Within PET-OMat-S (machine-learned potential), GaAlNAs (space group P3m1, trigonal) (+0.75% uniaxial strain along [0001]) is found to have a mean atomic volume of 16.6 Å³/atom.